{"formula": "Ga2NP", "sg": "R3m", "xc": "PBEsol", "electronic density of states near the Fermi level (within about 0.4 eV) [states/eV per atom]": 0.077}
{"formula": "NiAuMg2", "sg": "P4/mmm", "xc": "PBEsol", "electronic density of states near the Fermi level (within about 0.4 eV) [states/eV per atom]": 0.475}
{"formula": "GeSiCSn", "sg": "P3m1", "xc": "PW91", "electronic density of states near the Fermi level (within about 0.4 eV) [states/eV per atom]": 0.076}
{"formula": "TaTiNb2Re4", "sg": "P2/m", "case": "1 + 1 superlattice", "xc": "LDA", "electronic density of states near the Fermi level (within about 0.4 eV) [states/eV per atom]": 0.576}
{"formula": "HfV2TiSi8", "sg": "Amm2", "xc": "PBE", "electronic density of states near the Fermi level (within about 0.4 eV) [states/eV per atom]": 0.507}
{"formula": "PtNiGeSi", "sg": "Pm", "xc": "r²SCAN", "electronic density of states near the Fermi level (within about 0.4 eV) [states/eV per atom]": 0.256}
{"formula": "Co2NiIrAl4", "sg": "P4/mmm", "case": "1/1 superlattice", "xc": "TPSS", "electronic density of states near the Fermi level (within about 0.4 eV) [states/eV per atom]": 0.399, "spin polarisation of the electronic states near the Fermi level [%]": 13.11}
{"formula": "Nb2AsP", "sg": "Imm2", "xc": "rSCAN", "electronic density of states near the Fermi level (within about 0.4 eV) [states/eV per atom]": 0.257}
{"formula": "PdPtGe2", "sg": "Pmc21", "xc": "PBE", "electronic density of states near the Fermi level (within about 0.4 eV) [states/eV per atom]": 0.269}
{"formula": "Cs2WBr3Cl3", "sg": "R3m", "case": "1/1 superlattice", "xc": "PBEsol", "remark": "doubtful", "electronic density of states near the Fermi level (within about 0.4 eV) [states/eV per atom]": 0.780}
{"formula": "Nb2CN", "sg": "P-6m2", "case": "4/4 superlattice", "xc": "PBE", "electronic density of states near the Fermi level (within about 0.4 eV) [states/eV per atom]": 0.487}
{"formula": "AlW2", "sg": "Fmmm", "xc": "vdW-DF-cx", "electronic density of states near the Fermi level (within about 0.4 eV) [states/eV per atom]": 0.508}
{"formula": "HfTiNbN3", "sg": "P3m1", "xc": "AM05", "electronic density of states near the Fermi level (within about 0.4 eV) [states/eV per atom]": 0.374}
{"formula": "ZrTi", "sg": "P-6m2", "case": "1/1 superlattice", "xc": "SCAN", "electronic density of states near the Fermi level (within about 0.4 eV) [states/eV per atom]": 1.072}
{"formula": "MnFe2Co", "sg": "P-6m2", "xc": "revPBE", "remark": "doubtful", "electronic density of states near the Fermi level (within about 0.4 eV) [states/eV per atom]": 1.226, "spin polarisation of the electronic states near the Fermi level [%]": -12.02, "max. atomic spin moment m_s [μ_B]": 1.546}
{"formula": "AuAgSn2", "sg": "Pmma", "xc": "PBE", "electronic density of states near the Fermi level (within about 0.4 eV) [states/eV per atom]": 0.353}